Simulation summary

[Sb(C4H4O6)(OH)4]⁻(aq), octahedral, singlet, ligand bound by 1 alcohol O and 1 carboxyl O, protonated at alcohol O and carboxyl O; ligand, in any protonation state: L-tartrate by B3LYP-D4/C-PCM with no outer waters -> largest harmonic wavenumber 3768 cm⁻¹
HfZrO4 (space group Pc), Sc on Hf's site next to Ta on Hf's site, polar orthorhombic phase, Hf and Zr in alternate (001) planes, charge -1, spin 1/2, about C1 symmetry, nucleus: O with 1 Ta at 2.05 Å, 1 Zr at 2.13 Å and 1 Hf at 2.15 Å, 2.05 Å from the atom with the most spin by PBEsol on HSE06 geometries -> isotropic hyperfine parameter a for ¹⁷O 4.16 MHz, ¹⁷O anisotropic hfi parameter (A∥ − a)/2 -2.57 MHz, electric quadrupole interaction constant eQV_zz/h of O-17 2.22 MHz, Voronoi spin population of the atom 0.036 electrons
amorphous oxide with a metal composition of In:Ga:Zn = 5:1:6, O atom (neighbours Zn at 1.95 Å (which has 4 O), Zn at 1.97 Å (4 O), Zn at 1.97 Å (4 O), Zn at 2.13 Å (4 O); 2.77 Å from the defect) at interstitial H (charge -1; as H on metal; nearest metals Zn at 1.7 Å, Zn at 1.8 Å, Zn at 2.9 Å, Zn at 2.9 Å and In at 3.1 Å) by LAK ΔSCF on r2SCAN geometries (remark: not checked against measurements; a learned potential made the glass; usually not the lowest form at this charge; without the cell's charged background, about 0.2 eV higher per unit of positive charge) -> O 1s core-level binding energy shift relative to the O average in the defect-free film 0.00 eV
an adlayer of CH3C on Al-terminated Ni2Al3(10-11), 1.21 nm² cell by optB88-vdW//rev-vdW-DF2 (remark: not checked against measurements) -> average formation energy per adsorbate at a coverage of 0.8 nm⁻², relative to gas-phase CH4 and H2 0.88 eV, average formation energy per adsorbate at a coverage of 4.1 nm⁻², relative to gas-phase CH4 and H2 1.05 eV, average formation energy per adsorbate at a coverage of 5.0 nm⁻², relative to gas-phase CH4 and H2 1.28 eV, average formation energy per adsorbate at a coverage of 5.8 nm⁻², relative to gas-phase CH4 and H2 1.45 eV, average formation energy per adsorbate at a coverage of 8.3 nm⁻², relative to gas-phase CH4 and H2 1.87 eV
Zr (space group P63/mmc, no. 194), migration of the boron interstitial by RPBE on rescaled r2SCAN geometries (remark: the same calculation in r2SCAN missed its lab check on diffusivities) -> 3D migration energy barrier Em without zero-point correction 1.59 eV, 3D diffusion barrier with r2SCAN zero-point correction 1.55 eV
HfO2 model cluster Hf(OH)3-OHf(OH)3 at the second intermediate of its hafnium–oxygen bond cleavage by H3PO4 in aqueous medium, no further explicit waters, etchant at 1 mol/L, a path on which the metal first binds the new group; at this point: with the bond whole and a new group other than water on the metal by ωB97M-V/SMD//B3LYP-D4 -> Wiberg index of the scissile Hf–O bond to the leaving group 0.94, intrinsic atomic orbital partial charge on the central hafnium atom 1.88 e, IAO charge on the leaving O -0.85 e
H-terminated Ge(100)-(2×1) (one H per dimer atom), etch step (*Ge)2(*GeH)Ge(CH3) + HF(g) → (*Ge)2GeF(CH3) + *GeH2 (HF breaking the Ge-Ge dimer bond), cell area 1.28 nm² by HSE06-D3(BJ)//r2SCAN+rVV10 (remark: its k-points omit Γ, so the gap may be too wide) -> calculated electronic band gap of the thin slab prior to the step, with surface states included 1.75 eV, highest occupied level of the slab relative to the vacuum level before reaction -4.97 eV, vacuum-referenced lowest unoccupied eigenvalue of the slab prior to the step -3.23 eV, calculated thin-slab bandgap (transition state, surface states included) 1.58 eV, calculated thin-slab band gap including surface states with the products adsorbed 1.85 eV
amorphous oxide with a metal composition of In:Ga:Zn = 3:1:1, O atom (bonded to 2 In and 2 Ga at 1.89 to 2.31 Å), defect-free, melt-quenched sample 8 by r2SCAN with semicore states (remark: such values missed their lab check; a learned potential made the glass) -> ¹⁷O NMR quadrupolar coupling parameter C_Q 1.74 MHz